Computed values

With PBEsol, we obtain for a v_Os[0] center in Li4OsH6 [R-3c] (44-atom supercell, elemental reference states) a formation energy of 5.58 eV. Calculations on a v_S[0] center in Tl6SBr4 [P4/mnc] (44-atom supercell, elemental reference states) with LDA (remark: doubtful: it includes the strain energy of another functional's geometry) yield a formation energy of 2.61 eV. Calculations on MnPtCu2 [I4/mmm] with r2SCAN yield a density of states within about 0.2 eV of the Fermi level of 0.340 states/eV per atom, a mean Fermi velocity of 7.043 10⁵ m/s, a spin polarisation near the Fermi level of -21.09 % and a largest spin moment on one atom of 4.071 μB. With r2SCAN+D3(BJ), we obtain for Zr3TaS8 [R-3m] a computed band gap of 0.00 eV.